DFT results

[r2SCAN] MgCu2-type NpNi2, neptunium-237 Mössbauer spectra: Np IS vs. NpAl2 = -19 mm/s
[r2SCAN+rVV10] RbTl2NpCl8 (P2/m, #10), neptunium-237 Mössbauer spectra: Np IS vs. NpAl2 = -7 mm/s
[r2SCAN] Ba2CoNpO6 (Fm-3m), 237Np Mössbauer spectrum: Np IS vs. NpAl2 = -59 mm/s
[r2SCAN+rVV10] Rb3U2NpS6 (C2/m, #12), neptunium-237 Mössbauer spectra: Np IS vs. NpAl2 = 23 mm/s
[r2SCAN] Na3NpHf2N6 (C2/m, #12), neptunium-237 Mössbauer spectra: Np IS vs. NpAl2 = -68 mm/s
[r2SCAN] SrPb2NpO6 (R3, #146), neptunium-237 Mössbauer spectra: Np IS vs. NpAl2 = -62 mm/s
[r2SCAN+rVV10] Ba2ScNpS6 (P21/c), 237Np Mössbauer spectrum: Np IS vs. NpAl2 = -22 mm/s
[r2SCAN] Fr2Np2O7 (C2/m), 237Np Mössbauer spectrum: Np IS vs. NpAl2 = -52 mm/s